With RPBE//rev-vdW-DF2, we obtain for the reaction Al(CH3CH(CH2)CH3)(CH3CH(CH3)O)* → Al(CH3CH(CH2)CH3)* + CH3CH(CH3)O* on Al-terminated γ-TiAl(110) a transition-state energy relative to the adsorbed reactant of 0.63 eV.

Calculations on the gas-phase reaction GeCl3(OSiH3) → GeCl2(OSiH3) + Cl with ωB97M-V//PBE0-D3(BJ) yield a bond strength as the dissociation enthalpy at T = 298 K of 377.5 kJ/mol, a free energy change ΔG for the reaction at 298 K, 1 bar of 337 kJ/mol, a free energy change ΔG for the reaction at 500 K, 1 bar of 310 kJ/mol and a free energy change ΔG for the reaction at 700 K, 1 bar of 282 kJ/mol.

With optB88-vdW//rev-vdW-DF2, we obtain for the reaction MoF6* + H* → MoF5* + HF* on Si-terminated Mo5Si3(110) (remark: the same calculation in rev-vdW-DF2 missed its lab check; a much lower path may exist; DFT didn't follow the whole path) an E_TS − E_IS, with the reactants adsorbed separately as the initial state of 1.74 eV.

With transition-state theory on ωB97M-V//r2SCAN+rVV10, we obtain for HfCl4 adsorbed on a full inhibitor layer of CF3COOH (bound by CF3COOH + OH* → C2O2F3* + H2O; 3.4 per nm²) on OH-terminated amorphous SiO2 (4.1 OH nm⁻²) (at a gas pressure of 10 Pa, in a 1.45 nm² simulation cell) (remark: not checked against measurements; one patch of a glass that a learned potential made; the slab has a lower form; with estimated vibrations) a log10 of the equilibrium site occupancy (fraction of sites) by the intact molecule at 250 °C, neglecting reactions of -6.5.